tetragonal IF5 (I4) was studied in HSE06, where its computed minimum direct band gap equals 6.94 eV. trigonal K4Au(N3)2Cl (P-3m1) was studied in HSE06, where its computed minimum direct band gap equals 3.10 eV. monoclinic potassium sodium bismuth oxide (KNa4BiO5) (C2/m) was studied in HSE06, where its computed minimum direct band gap equals 2.53 eV. tetragonal SnGe2Si (I-42d) was studied in HSE06, where its computed minimum direct band gap equals 1.06 eV. Experiment gives TlGaSnSe4 (cubic, Pa-3) a band gap of 1.84 eV. Within r2SCAN, orthorhombic thallium gallium tin selenide (TlGaSnSe4) (I222) is found to have a computed minimum direct band gap of 2.14 eV. cubic MgSiF6 (Fm-3m) was studied in r2SCAN0, where its computed minimum direct band gap equals 11.49 eV, its density ρ equals 2.88 g/cm^3 and its ΔE vs. competing phases equals 6 meV atom⁻¹. tetragonal cesium palladium bromide (Cs2PdBr6) (I4/mmm) was studied in HSE06, where its computed minimum direct band gap equals 1.29 eV. As measured, PbSnF4 (P4/nmm) has a density of 6.57 g/cm³ (tetragonal, X-ray density). As measured, PbSnF4 (fluorite, Fm-3m) has a band gap of 3.5 eV (quenched to room temperature). Within HSE06, tetragonal PbSnF4 is found to have a computed minimum direct band gap of 4.49 eV, a density ρ of 6.44 g/cm^3 and a ΔE vs. competing phases of 20 meV atom⁻¹. Within HSE06, orthorhombic lanthanum scandium molybdenum oxide (LaScMoO6) (P21212) is found to have a computed minimum direct band gap of 3.99 eV. As measured, Li3CuO3 (P42/mnm) has a density of 3.17 g/cm³ (Li3AuO3 type, powder). tetragonal lithium copper oxide (Li3CuO3) (P42/mnm) was studied in r2SCANh, where its computed minimum direct band gap equals 2.71 eV, its density ρ equals 3.32 g/cm^3 and its ΔE vs. competing phases equals -48 meV atom⁻¹. Within HSE06, orthorhombic lithium aluminum oxide (LiAlO2) (Pna21) is found to have a computed minimum direct band gap of 7.10 eV. CsAc5Bi4S2 (P-3m1) was studied in HSE06, where its computed minimum direct band gap equals 0.83 eV.